Formula; Space group; Case; Functional; Remark; Vibrational frequency below which modes carry 50% of the phonon heat flux [THz]; Cutoff phonon mean free path for 50% accumulation of κ_lat [nm]
wurtzite GaN; P63mc, No. 186; Au-for-Ga substitution (Au_Ga), charge state -2, free-carrier scattering neglected, defect concentration 1 × 10²⁰ cm⁻³, T = 300 K, RTA; r²SCAN + T-matrix and Boltzmann transport; "this method missed its lab check on dopants that give free carriers; the defect's scattering is probably a little low"; 3.4; 97
cubic diamond (C); -; Be on a lattice site (Be_C), within the relaxation time approximation at 300 K, 1 × 10^20 defects per cm^3, each with charge +1 and 3 unpaired electrons, no scattering by free carriers; PBEsol (partly with r²SCAN force constants) + T-matrix and Boltzmann transport; "the same calculation in r2SCAN missed its lab check on dopants that give free carriers; leaves out scattering by the defect's spin or reorientation; from a small supercell, whose images affect the defect strongly"; 7.2; 890